DFT results

WC gives hexagonal MoP (space group P63/mmc, No. 194) a density of states within about 0.4 eV of the Fermi energy of 0.418 states/eV per atom.